Calculated properties

| compound | case | method | remark | electron affinity (EA) [eV] |
|---|---|---|---|---|
| GeBiSbTe4 | sheet | DFT (PBE) | - | 4.18 |
| Sb2Te3 | sheet | LAK | - | 3.81 |
| BiSbSe3 | 2D slab | WC | - | 5.11 |
| MnI2 | sheet, -1% uniaxial strain along a shortest lattice vector | DFT (PBEsol) | - | 4.22 |
| Cl6FeSc | 2D slab, -1% biaxial strain in its plane | HSE06 hybrid DFT | - | 5.60 |
| HfS3Se3Sn2 | 2D slab | DFT (PBE) | doubtful | 5.78 |
| HfTiS6 | sheet, +2% biaxial strain in its plane | DFT (PBEsol) | doubtful | 5.25 |
| P2Te2Se | sheet | DFT (PBE) | - | 3.04 |
| PbSe (lead selenide) | 2D slab | DFT (PBEsol) | doubtful | 2.70 |
| HgPSSe2 | 2D slab | PW91 | - | 4.45 |
| SbNbC2 | sheet, +2.4% uniaxial strain in its plane, at right angles to a shortest lattice vector, other dimensions held | DFT (PBE) | doubtful | 5.06 |
| GeSb2Te4 (GST124) | 2D slab | DFT (PBEsol) | doubtful | 4.70 |
| Sb2S3 (antimony trisulfide) | 2D slab | DFT (PBEsol) | - | 5.18 |
| Ge5O3Se3Sn | 2D slab | DFT (PBE) | doubtful | 3.48 |
| SSn2Te | 2D slab, +2% biaxial strain in its plane | HSE06@PBE | - | 3.41 |
| Sc2SeTe2 | 2D slab, +3% uniaxial strain in its plane, at right angles to a shortest lattice vector | DFT (PBEsol) | - | 4.71 |
| Bi2Sc2SeTe5 | 2D slab | HSE06 hybrid DFT | doubtful | 4.04 |
| HfS2 (hafnium disulfide) | 2D slab | HSE06 hybrid DFT | - | 4.87 |
| SnGeSb4Te8 | sheet | DFT (PBE) | doubtful | 4.89 |
| CuAlTe2 (copper aluminum ditelluride) | 2D slab, +6% uniaxial strain in its plane, at right angles to a shortest lattice vector, other dimensions held | DFT (PBEsol) | - | 4.03 |
| BiInSe2Te | sheet, -1% biaxial strain in its plane | PBE0@PBE | doubtful | 4.25 |
| GeSe (germanium selenide) | 2D slab | optB88-vdW | doubtful | 3.88 |
| Al2SeS | sheet | HSE06@PBE | doubtful | 3.73 |
| MoS2 | sheet, -2.4% biaxial strain in its plane | WC | - | 4.06 |
| AuBr (gold(I) bromide) | 2D slab, +6% uniaxial strain in its plane, at right angles to a shortest lattice vector | DFT (PBEsol) | - | 3.34 |
| Sb4Te9Y2 | 2D slab | HSEsol | - | 4.07 |
| SnGeBi4Te8 | sheet, +2% uniaxial strain in its plane, at right angles to a shortest lattice vector, other dimensions held | DFT (PBEsol) | doubtful | 5.08 |
| Ga2In4SSe5 | 2D slab, +0.75% biaxial strain in its plane | PBE0@PBE | doubtful | 3.73 |
| BN (boron nitride) | 2D slab | HSE06 hybrid DFT | - | 1.00 |
| GaIn5S6 | 2D slab, on the lattice of In5GaSe6 | DFT-LDA | doubtful | 5.14 |
| MoS3Se3W2 | 2D slab, +1.2% uniaxial strain in its plane, at right angles to a shortest lattice vector | BLYP | doubtful | 3.60 |
| GeBiInTe4 | sheet | DFT (PBE) | doubtful | 5.13 |